Calculated properties

With PBEsol, we obtain for hexagonal InGaO3 (P63/mmc) (-2% biaxial strain in the (0001) plane) (remark: without LO-TO splitting) a highest optical phonon frequency at Γ of 645 1/cm.

With PET-MAD-S 1.6 (machine-learned potential), we obtain for ordered In<sub>0.5</sub>Al<sub>0.5</sub>N (P-4m2) (fixed GaAlN<sub>2</sub> cell) an arithmetic mean of the Voigt and Reuss shear moduli of 74.66 GPa, an E<sub>Hill</sub> of 207.7 GPa, a C11 of 468.4 GPa, a C12 of 191.1 GPa, a C13 of 296.6 GPa and a C33 of 354.1 GPa.